Computed values

## cubic AlSb (110), 13.2 Å thick
PBEsol+D3 results
IP: 4.71 eV
experiment: ionisation energy 5.15 eV (single crystal, (110) face, photoelectric threshold)

## PbMgO3 (11-20) in R3c, 5.4 Å thick
DFT-LDA results
IP: 7.03 eV

## In3PAs2 in Imm2, (100) surface, 4.3 Å film
GGA-PBEsol results
IP: 5.19 eV

## ordered Hf0.5Ti0.5O2 (010) in Pc, 15.8 Å thick
GGA-PBEsol results
IP: 7.94 eV